Calculations on Sn<sub>3</sub>Ge<sub>2</sub>Si<sub>4</sub>C<sub>3</sub> (Cm) with SCAN (remark: doubtful: it includes the strain energy of another functional's geometry) yield an enthalpy of mixing ΔH<sub>mix</sub> from the Cm end members Ge<sub>5</sub>Si<sub>4</sub>C<sub>3</sub> and Sn<sub>5</sub>Si<sub>4</sub>C<sub>3</sub> of 22.02 meV per atom.